Formula, Symmetry, Method, Compression modulus [GPa]
Hf1 Rh1 Te1, "P4/nmm, No. 129", DFT-r2SCAN, 74
Sc3Zr4CuSi5AsS5, Cmcm, DFT-r2SCAN, 110
KSr2Hf2TiON5, P4/nmm, DFT-r2SCAN, 107
Cu29Be3Ge4, P31m, DFT-r2SCAN, 154
Al1 C3 Ta2 Ti2, "P6_3mc, No. 186", DFT-r2SCAN, 215
L12 Pt3Cd, -, DFT-r2SCAN, 211
Bi18 Gd1 Sb5 Se36, "Pm, No. 6", r2SCAN+rVV10, 32
Ca2 Cr1 Mg1 O6, "P2_1/c, No. 14", r2SCAN+U, 153